Simulation summary

Calculations on the complex formed by a vanadium atom occupying a silicon lattice site and a boron atom occupying a silicon lattice site in 4H-silicon carbide (4H polytype, charge 0, on the Si site with 4 C at 1.89 to 1.90 Å and the Si site with 4 C at 1.88 to 1.89 Å, atom: V with 4 C at 1.90 to 1.96 Å, part of the defect) with PBEsol ΔSCF on r²SCAN geometries (remark: such values missed their lab check, which had only other elements; less sure, as charge may have moved towards the hole) yield a core-level shift of the V 2p binding energy, referenced to vanadium (V) substituting for Si in charge state +1 of -0.44 eV.